[r²SCAN+rVV10 shifted to the HSE06 gap] Ca2Ba2SbAsO (I4mm, #107): calculated E_onset − Eg = 0.02 eV, energy at which direct absorption first reaches 10 per micrometre = 2.62 eV, direct absorption coefficient at 589 nm = 6.4 per μm, theoretical maximum power conversion efficiency of a 0.5 μm thick solar cell from direct absorption = 30.2 %
[r²SCAN+rVV10 shifted to the HSE06 gap] Li2In2Te3S (C2): calculated E_onset − Eg = 0.09 eV, energy at which direct absorption first reaches 10 per micrometre = 2.91 eV, direct absorption coefficient at 589 nm = 0.00 per μm, theoretical maximum power conversion efficiency of a 0.5 μm thick solar cell from direct absorption = 14.4 %
[r²SCAN shifted to the HSE06 gap] Ca6GaN5 (P63/mcm): calculated E_onset − Eg = 0.50 eV, energy at which direct absorption first reaches 10 per micrometre = 2.95 eV, direct absorption coefficient at 589 nm = 0.27 per μm, theoretical maximum power conversion efficiency of a 0.5 μm thick solar cell from direct absorption = 14.3 %
[r²SCAN+rVV10 shifted to the HSE06 gap] LaRbTeSe (R3m, #160): calculated E_onset − Eg = 0.51 eV, energy at which direct absorption first reaches 10 per micrometre = 3.09 eV, direct absorption coefficient at 589 nm = 0.00 per μm, theoretical maximum power conversion efficiency of a 0.5 μm thick solar cell from direct absorption = 4.5 %
[r²SCAN+rVV10 shifted to the HSE06 gap] HgAg2IBr3 (Cm, #8): calculated E_onset − Eg = 0.63 eV, energy at which direct absorption first reaches 10 per micrometre = 2.85 eV, direct absorption coefficient at 589 nm = 0.34 per μm, theoretical maximum power conversion efficiency of a 0.5 μm thick solar cell from direct absorption = 13.0 %
[r²SCAN+rVV10 shifted to the HSE06 gap] Bi3AsS3 (P21/m, #11): calculated E_onset − Eg = 0.16 eV, energy at which direct absorption first reaches 10 per micrometre = 1.17 eV, direct absorption coefficient at 589 nm = 80 per μm, theoretical maximum power conversion efficiency of a 0.5 μm thick solar cell from direct absorption = 20.8 %
[r²SCAN shifted to the HSE06 gap] NaEuPO4 (Cmcm): calculated E_onset − Eg = 0.49 eV, energy at which direct absorption first reaches 10 per micrometre = 3.33 eV, direct absorption coefficient at 589 nm = 0.00 per μm, theoretical maximum power conversion efficiency of a 0.5 μm thick solar cell from direct absorption = 6.1 %
[r²SCAN+rVV10 shifted to the HSE06 gap] Rb5N2I4 (P2/m, #10): calculated E_onset − Eg = 1.16 eV, energy at which direct absorption first reaches 10 per micrometre = 5.86 eV, direct absorption coefficient at 589 nm = 0.051 per μm, theoretical maximum power conversion efficiency of a 0.5 μm thick solar cell from direct absorption = 5.2 %
[r²SCAN+rVV10 shifted to the HSE06 gap] Al2CuAgTe4 (I-4, #82): calculated E_onset − Eg = 0.12 eV, energy at which direct absorption first reaches 10 per micrometre = 2.90 eV, direct absorption coefficient at 589 nm = 0.00 per μm, theoretical maximum power conversion efficiency of a 0.5 μm thick solar cell from direct absorption = 16.9 %
[r²SCAN+U shifted to the HSE06 gap] IrCoF6 (R-3, #148): calculated E_onset − Eg = 0.08 eV, energy at which direct absorption first reaches 10 per micrometre = 2.33 eV, direct absorption coefficient at 589 nm = 9.1 per μm, theoretical maximum power conversion efficiency of a 0.5 μm thick solar cell from direct absorption = 17.5 %
[r²SCAN+rVV10 shifted to the HSE06 gap] Rb5P4 (C2/m, #12): calculated E_onset − Eg = 0.20 eV, energy at which direct absorption first reaches 10 per micrometre = 0.87 eV, direct absorption coefficient at 589 nm = 2.3 per μm, theoretical maximum power conversion efficiency of a 0.5 μm thick solar cell from direct absorption = 17.3 %
[r²SCAN shifted to the HSE06 gap] SnCuNaS3 (P21/m, #11): calculated E_onset − Eg = 0.01 eV, energy at which direct absorption first reaches 10 per micrometre = 2.06 eV, theoretical maximum power conversion efficiency of a 0.5 μm thick solar cell from direct absorption = 26.3 %